First-principles data

According to QSGW, Mg₂SrTeO₆ (space group R3̄) (at 5 GPa) has a calculated direct gap Eg,dir of 7.717 eV.
According to DFT-r2SCAN, BaSe (space group R3m) (constrained to the BaTe lattice) has a calculated direct gap Eg,dir of 2.584 eV. Experiment gives unstrained BaSe (NaCl type, Fm-3m) a smallest direct gap of 3.66 eV (single crystal, 2 K, direct gap at X point).
According to DFT-r2SCAN, PbTl₂HgBr₄ (space group C2/m) ((010) plane strained biaxially by -2.25%, remaining dimensions unchanged) has a calculated direct gap Eg,dir of 2.455 eV.
According to DFT-HSE06, Zn₆CdSe₇ (space group R3m) has a calculated direct gap Eg,dir of 2.027 eV.